polar orthorhombic (Pca21) HfO2 with Y on 12.5% of the cation sites and F on 6.25% of the anion sites (stress-free, one quasi-random Hf28Y4O60F4 cell, single domain, axis 1 the long one and 3 along the polarization as counted from fluorite) was studied in r²SCAN+rVV10 (remark: not checked against measurements), where its piezoelectric tensor component e33 equals -1.16 C m⁻², its piezoelectric tensor component e31 equals -1.10 C m⁻², its piezoelectric tensor component e32 equals -1.18 C m⁻², its piezoelectric tensor component e15 equals -0.14 C m⁻² and its piezoelectric tensor component e24 equals 0.61 C m⁻².
thermally driven Mo ALD on the Mo(321) substrate with dicarbonyl(cyclopentadienyl)nitrosylmolybdenum dosed first, O2 second and H2 third (doses: 10 Pa for 2 s then 100 Pa for 10 s then 100 Pa for 10 s, with 5 s purges) was studied in a mean-field microkinetic model on rev-vdW-DF2 (worse than guessing on published processes) (remark: this model missed its lab check; every site acts as a step edge in the model; the model has no sink for the precursor's carbon, so any that stays limits growth; saturation is unsure, as dense layers rebuild the surface; the precursor may go on decomposing, so the real window may end far lower; the film may be impure), where its T_low of the atomic layer deposition window, scanned from 50 to 400 °C equals 300 °C.
Within rev-vdW-DF2//r²SCAN+rVV10, the reaction Hf(NMe2)4 → HfC8H24N4(H2)* (in which the surface's O-H bond parts, with what it took from the surface in brackets; Hf(NMe2)4 = tetrakis(dimethylamido)hafnium) at a full inhibitor layer of (dimethylamino)trimethylsilane (bound by SiMe3(NMe2) + H* → SiC3H9* + C2H7N; 2.7 per nm²) on a-WO3 surface (4.1 OH nm⁻²) representing the native oxide of tungsten (surface cell area 1.46 nm²) (remark: not checked against measurements; a higher saddle may lie on the way; from a constrained structure, not a true saddle; one patch of a glass that a learned potential made) is found to have an E_TS − E(separated reactants) of 2.61 eV and an activation energy E_a referenced to the adsorbed state of 3.18 eV.
the gas-phase ion-pair formation e⁻ + Sn(vinyl)3 → Sn(vinyl)2⁺ + C2H3⁻ + e⁻ was studied in r²SCAN-D4//ωB97X-D3(BJ) (remark: not checked against measurements), where its reaction threshold energy from thermochemistry at 0 K equals 8.92 eV.
Interstitial H in bixbyite In2O3 in Ia-3 (charge +1, no free-carrier scattering, 1e20 defects/cm³) was studied in HSE06 (partly with r²SCAN force constants) + T-matrix and Boltzmann transport (remark: the same calculation in r2SCAN missed its lab check on dopants that give free carriers; the defect's scattering is probably a little low), where its average phonon-defect scattering rate at 0.5 THz due to force-constant changes only equals 0.0091 ns⁻¹, its average phonon-defect scattering rate at 1 THz due to force-constant changes only equals 0.16 ns⁻¹, its average phonon-defect scattering rate at 1.5 THz due to force-constant changes only equals 0.89 ns⁻¹, its average phonon-defect scattering rate at 2 THz due to force-constant changes only equals 3.5 ns⁻¹, its average phonon-defect scattering rate at 3 THz due to force-constant changes only equals 20 ns⁻¹ and its average phonon-defect scattering rate at 4 THz due to force-constant changes only equals 26 ns⁻¹.
The reaction Li* + PMe3(g) → Li(PMe3)* at a top Li atom (originally bonded to 5 F) on LiF(100) (1.18 nm² cell) was studied in HSE06-D3(BJ)//r²SCAN+rVV10 (remark: not checked against measurements), where its reaction energy for uptake of the ligand equals -0.64 eV.
Within ωB97M-V/SMD//B3LYP-D4, H3O⁺-mediated Si–C bond hydrolysis in Si(OSiH3)(OH)2–CH3 (low-k SiCOH cluster model) in aqueous solution (3 extra explicit H2O, [etchant] = 1 M, dissociative mechanism) (remark: this method missed its lab check; probably too high, as the hydronium must stay beside the bond) is found to have a free energy of the pre-reaction complex with respect to the isolated reactants at 25 °C of 30.2 kJ/mol, a Gibbs energy of the first transition state relative to the separated reactants (Si-C breaks and H transfer, 25 °C) of 177.5 kJ/mol, a ΔG(intermediate) vs. separated reactants (bond broken, site left vacant, 25 °C) of 156.1 kJ/mol and a G(product complex) − G(separated reactants) at 25 °C of -44.2 kJ/mol.
Within r²SCAN+rVV10, HfO2 in the orthorhombic Pbcn structure with 25% Ge substitution on the cation sublattice (no applied stress, one SQS realization with cell contents Hf24Ge8O64) (remark: not checked against measurements; the monoclinic phase is strongly distorted) is found to have a total energy difference with respect to the monoclinic polymorph of 9.9 meV per formula unit.
an α-In2Se3/α-In2Se3 bilayer (top layer fourfold side up, bottom layer fourfold side down, stacking AbBcA BaCcB) (layers pressed together at 1 GPa, registry given from bottom to top, anions as capital letters) was studied in HSE06-D3(BJ) on r²SCAN+rVV10 geometries (remark: not checked against measurements; a layer's own planes slip at some shifts, so it may keep its form only by symmetry), where its electrostatic potential of the top vacuum region relative to the bottom one equals 21.2 mV.
Within r²SCAN-D4//ωB97X-D3(BJ), the gas-phase dissociative electron attachment e⁻ + MnCp(NH2) → Mn(NH2) + Cp⁻ (remark: not checked against measurements; a ground state's spin is unsure) is found to have a reaction threshold energy from thermochemistry at 0 K of 1.54 eV.
Silicon at an interstitial site in ScAl7N8 in Cm (atomically ordered alloy) was studied in DFT-HSE06 (remark: a lower state may be missing; the guest may have taken a host atom's site; a charge may not be stable; this method missed its lab check on levels), where its zero-phonon line (ZPL) for electron capture at q = +3 equals 2.75 eV, its d_FC (electron capture, initial charge state +3) equals 1.58 eV, its emission peak energy for radiative electron capture in charge state +3 equals 1.17 eV and its emission FWHM at 300 K for electron capture in charge state +3 equals 0.72 eV.
A Zn atom (bonded to 4 O; 2.66 Å from the defect) at interstitial H (charge +1; as a hydroxyl; nearest metals Zn at 2.3 Å, Zn at 2.4 Å, In at 2.6 Å, Zn at 2.7 Å and Ga at 2.9 Å) in a-InGaZnO4 (low density, 4.75 g/cc) was studied in DFT-r2SCAN (remark: such values missed their lab check; a learned potential made the glass), where its C_Q(⁶⁷Zn) equals -23.6 MHz and its quadrupolar asymmetry parameter η_Q equals 0.87.
Within r²SCAN+rVV10, Ta_5 cluster on the clean MgO(100) surface (lowest-energy 3D or upright configuration) is found to have a closest Ta···Ta contact within the cluster of 2.51 Å, a shortest distance to a surface O atom of 2.18 Å, a sum of the Bader charges of the cluster atoms of -0.11 e, a net spin magnetization of the cluster by Hirshfeld partitioning of 0.8 Bohr magnetons and an E_adh, frozen free-cluster reference (positive = bound) of 5.28 eV.
Within r²SCAN-D4//PBE0-D3(BJ), the gas-phase reaction HfBr4 → HfBr3 + Br (remark: not checked against measurements) is found to have a reaction enthalpy Δ_rH at T = 298 K of 435.8 kJ/mol.
Ta(CH3O)4 adsorbed on the N-terminated (10-11) surface of ε-TaN was studied in optB88-vdW//rev-vdW-DF2 (remark: the same calculation in rev-vdW-DF2 missed its lab check), where its reaction energy to form it from solid tantalum and gaseous CH4, H2O and H2 equals -3.37 eV.
Within PBE0-D3(BJ)/SMD//B3LYP-D4, the aqueous cleavage of the Si-O bond of SiF3-OSi(CH3)3 (a cluster model of a silylated oxide or low-k film) by acid hydrolysis with H3O⁺ (3 further explicit waters, etchant at 1 mol/L, associative path) (remark: this method missed its lab check; the change with temperature is unreliable) is found to have a decadic logarithm of the Eyring–Polanyi rate per bond in s⁻¹ at 80 °C with etchant at 1 mol dm⁻³ of -0.1 and a decadic logarithm of the Eyring–Polanyi rate per bond in s⁻¹ at 160 °C with etchant at 1 mol dm⁻³ of 0.1.
the gas-phase ion-pair formation e⁻ + AlCl2(NHMe) → AlCl(NHMe)⁺ + Cl⁻ + e⁻ was studied in CCSD(T)//ωB97X-D3(BJ) (remark: not checked against measurements), where its reaction threshold energy from thermochemistry at 0 K equals 8.77 eV.
Within LAK on r²SCAN geometries, an O atom (bonded to 1 In and 2 Ga; 3.15 Å from the defect) at an O vacancy holding one H (charge -1; as H on metal; the missing O was bonded to 3 In and 1 Ga; nearest metals In at 2.0 Å, Ga at 2.1 Å, In at 2.5 Å, In at 3.3 Å and In at 3.6 Å) in non-crystalline In-Ga oxide of metal composition In:Ga = 3:1 (remark: such values missed their lab check; a learned potential made the glass; it may ionize in a larger cell; metals trap two of the electrons, and in HSE06 such forms are almost never as stable as charge +1; includes a lasting rearrangement of the glass) is found to have a ¹⁷O quadrupolar coupling constant C_Q of 6.15 MHz.
An O atom (bonded to 1 Ga and 3 Zn; 3.39 Å from the defect) at interstitial H (charge -1; as H on metal; nearest metals Zn at 1.6 Å, Ga at 2.6 Å, Zn at 2.6 Å, Zn at 3.0 Å and Ga at 3.1 Å) in non-crystalline Ga-Zn oxide of metal composition Ga:Zn = 1:1 was studied in DFT-r2SCAN (remark: not checked against measurements; a learned potential made the glass; usually not the lowest form at this charge; without the cell's charged background, about 0.2 eV higher per unit of positive charge; with the core hole its sign may differ), where its initial-state O 1s core-level binding energy shift relative to the O average in the defect-free film equals 0.05 eV and its ΔE_B(O 1s, initial state) with respect to the same site in the defect-free cell equals -0.04 eV.
gaseous C2F5CN (name: pentafluoropropionitrile) was studied in binary-encounter-Bethe (BEB) theory on Hartree-Fock orbitals with an ωB97M-V threshold (remark: not checked against measurements; its ionization threshold is unsure), where its Maxwellian electron-impact ionization rate coefficient at T_e = 2 eV equals 2.3e-17 m³/s, its Maxwellian electron-impact ionization rate coefficient at T_e = 3 eV equals 3.6e-16 m³/s, its Maxwellian electron-impact ionization rate coefficient at T_e = 5 eV equals 4.1e-15 m³/s and its Maxwellian electron-impact ionization rate coefficient at T_e = 10 eV equals 3.5e-14 m³/s.
Within transition-state theory on rev-vdW-DF2//r²SCAN+rVV10, the reaction O-H* + Ru(tmm)(CO)3 → O-Ru(CO)3(tmm·H)* (Ru(tmm)(CO)3 = tricarbonyl(trimethylenemethane)ruthenium) at a full inhibitor layer of (dimethylamino)trimethylsilane (bound by SiMe3(NMe2) + H* → SiC3H9* + C2H7N; 2.5 per nm²) on disordered RuO2 layer on Ru(0001), with 3.8 OH per nm² (a model of ruthenium's native oxide) (1.57 nm² cell, gas at 10 Pa) (remark: not checked against measurements; a surface atom is drawn up, over an unknown barrier; from a constrained structure, not a true saddle; its electronic state is in doubt; one patch of a glass that a learned potential made; the true top may be higher; with estimated vibrations) is found to have a common logarithm of the forward reaction rate coefficient (per second, from the adsorbed state) at 250 °C of -9.5.
An In atom (with a share of the trapped electrons; neighbours O at 2.18, 2.26, 2.26, 2.34 and 2.43 Å; nearest metal In at 2.80 Å; 2.59 Å from the defect) at interstitial H (charge -1; as a hydroxyl; nearest metals In at 2.6 Å, In at 2.6 Å, Zn at 2.7 Å, In at 2.7 Å and Zn at 2.7 Å) in amorphous In-Zn oxide (In:Zn = 1:1) was studied in LAK on r²SCAN geometries (remark: such values missed their lab check, which had only other elements; a learned potential made the glass; the structure isn't a minimum in HSE06; it may ionize in a larger cell; metals trap two of the electrons, and in HSE06 such forms are almost never as stable as charge +1; includes a lasting rearrangement of the glass), where its ¹¹⁵In NQCC (C_Q) equals 290 MHz and its quadrupolar asymmetry parameter η_Q equals 0.18.
Within scalar-relativistic r²SCAN, a pair of neutral S and Au atoms in vacuum (lowest state identified, spin-unrestricted SCF) is found to have an expectation value of the total spin-squared operator S² at r = 0.3 Å of 0.76, an expectation value of the total spin-squared operator S² at r = 0.35 Å of 0.75, an expectation value of the total spin-squared operator S² at r = 0.4 Å of 0.75, an expectation value of the total spin-squared operator S² at r = 0.45 Å of 0.75, an expectation value of the total spin-squared operator S² at r = 0.5 Å of 0.75 and an expectation value of the total spin-squared operator S² at r = 0.6 Å of 0.75.
the Si-Ge bond-breaking step in wet etching of SiGe (modeled by the SiH(GeH3)(SiH3)-GeH3 cluster) by liquid water (model with 3 extra explicit waters, reacting associatively in pure water) was studied in LC-ωPBE-D3(BJ)/SMD//B3LYP-D4 (remark: this method missed its lab check; no saddle was found, so a constrained structure stands in for it), where its free energy of the second transition state (Si–Ge bond breaking) relative to the isolated reactants at 25 °C equals 137.0 kJ/mol.
Within HSE06 on r²SCAN geometries, an O atom (bonded to 1 In and 3 Zn; to 4 Zn without the defect; 3.01 Å from the defect) at interstitial H (charge -1; as H on metal; nearest metals Zn at 1.6 Å, Zn at 1.7 Å, Zn at 2.4 Å, Zn at 2.6 Å and Zn at 3.1 Å) in non-crystalline In-Zn oxide of metal composition In:Zn = 1:5 (remark: such values missed their lab check; a learned potential made the glass; usually not the lowest form at this charge) is found to have a ¹⁷O quadrupolar coupling constant C_Q of -1.30 MHz.
A substitutional rhodium dopant in diamond-cubic Ge (N_defect = 1e20 cm^-3, charge state -1, free-carrier scattering omitted) was studied in HSE06 (partly with r²SCAN force constants) + T-matrix and Boltzmann transport (remark: the same calculation in r2SCAN missed its lab check on dopants that give free carriers; rough, as its electronic state depends on the k-points; rough, as an atom is too loosely held to be harmonic; the force constants are rough), where its average phonon-defect scattering rate at 0.5 THz due to force-constant changes only equals 8.6 ns⁻¹, its average phonon-defect scattering rate at 1 THz due to force-constant changes only equals 200 ns⁻¹, its average phonon-defect scattering rate at 1.5 THz due to force-constant changes only equals 27 ns⁻¹, its average phonon-defect scattering rate at 2 THz due to force-constant changes only equals 48 ns⁻¹, its average phonon-defect scattering rate at 3 THz due to force-constant changes only equals 68 ns⁻¹ and its average phonon-defect scattering rate at 4 THz due to force-constant changes only equals 19 ns⁻¹.
the gas-phase reaction ZnFCl → ZnF + Cl was studied in ωB97M-V//PBE0-D3(BJ), where its reaction enthalpy for bond cleavage at 298 K equals 429.2 kJ/mol, its ΔG (298 K, 1 bar) equals 391 kJ/mol, its ΔG (500 K, 1 bar) equals 364 kJ/mol and its ΔG (700 K, 1 bar) equals 338 kJ/mol.
Within r²SCAN-D4//ωB97X-D3(BJ), gaseous NiH(acac) (name: (acetylacetonato)hydridonickel) (remark: the singlet is spin-contaminated, so the true gap may differ much) is found to have a singlet–triplet electronic energy gap (E_S − E_T) of 0.31 eV.
the formation of the IrHF⁺/H⁻ ion pair in electron collisions with free IrH2F molecules was studied in r²SCAN-D4//ωB97X-D3(BJ) (remark: not checked against measurements), where its reaction threshold energy from thermochemistry at 0 K equals 11.85 eV.
the gas-phase dissociative ionization e⁻ + SeEtCl → SeEt + Cl⁺ + 2 e⁻ was studied in ωB97M-V//ωB97X-D3(BJ) (remark: not checked against measurements), where its reaction threshold energy from thermochemistry at 0 K equals 15.66 eV.
an interstitial O2 molecule in a-GaZnO with Ga:Zn = 5:1 (charge -1, as a superoxide ion, with O bonded to Ga at 2.20 Å, and O bonded to Ga at 2.02 Å) was studied in DFT-r2SCAN (remark: a learned potential made the glass), where its d_O–O equals 1.316 Å, its harmonic frequency of the defect's highest localized mode with the host clamped equals 1210 cm^-1 and its ⟨q_Bader⟩ of those O atoms equals -0.39 e.
Within RPBE//r²SCAN+rVV10, the reaction SiH3Cl(g) → SiH2Cl* + H* (dissociative adsorption) at the two atoms of one dimer (bare Si and bare Si) on otherwise saturated Cl/Si(001)-(2×1) surface (cell area 2.36 nm²) (remark: r2SCAN+rVV10 missed its lab check on barriers) is found to have a forward barrier from the adsorbed state of 0.18 eV, a relative energy of the TS (separated reactants = 0) of 0.15 eV and a reverse barrier of 1.76 eV.